According to r2SCAN+rVV10, the reaction Si-H* + AlCl3 → Si-AlCl2* + HCl (ligand exchange on a hydrogen-ended surface) on H-covered Si(100)-(2×1) at 1 ML (one H per dimer atom) (1.18 nm² supercell) (remark: not checked against measurements) has an adsorption energy of the reactant before it reacts (negative values mean binding) of -0.72 eV, an energy change on going from the separated reactants to the separated products of 0.99 eV, an E_rxn with the gaseous product still adsorbed, relative to the separated reactants of 0.41 eV and a desorption energy of the volatile product of 0.58 eV. At the r2SCAN+rVV10 level, the reaction Zn-O-H* + HfCl4 → Zn-O-HfCl3* + HCl (next cycle's ligand exchange; following O-H* + ZnMe2 → O-ZnMe* + CH4 and then O-ZnMe* + H2O → O-Zn(OH)* + CH4; the grafted Zn is bonded to one O and one OH of the surface) on α-cristobalite SiO2(101) with 4.9 single Si-OH groups per nm² (1.63 nm² supercell) (remark: not checked against measurements) shows an adsorption energy of the reactant before it reacts (negative values mean binding) of -1.97 eV, an energy change on going from the separated reactants to the separated products of -0.34 eV, an E_rxn with the gaseous product still adsorbed, relative to the separated reactants of -0.68 eV and a desorption energy of the volatile product of 0.34 eV.